First-principles data

At the LDA level, Sc4Ga2CN (P-3m1) shows a density of states within about 0.4 eV of the Fermi level of 0.580 states/eV per atom.

At the r2SCAN level, a substitutional zinc impurity at the cobalt site (Zn_Co) (4-fold site) in tetragonal Co2YP2 (P4/nmm, No. 129) (site fraction 1/16) (remark: doubtful) shows a net spin moment of the cell of 4.504 μB.